When tetragonal Hf2 Si2 W1(100) surface (P4/mbm) (16.5 Å film) is calculated with r²SCAN+SOC (remark: doubtful: it includes the strain energy of another functional's geometry), the γ_surf is 2.77 J m⁻². When the (10-10) surface of TiPd7Cu4 (P-3m1) (11.1 Å film) is calculated with DFT-PBEsol (remark: doubtful: the cell's symmetry or starting geometry may have kept it from a lower structure), the γ_surf is 1.83 J m⁻².